hybrid DFT (HSE06) run on Ca2 Fe2 Ni15 (R-3m) finished: calculated E_gap = 0.00 eV
DFT (r2SCAN) run on Cr6 Ta7 (R-3m) finished: calculated E_gap = 0.00 eV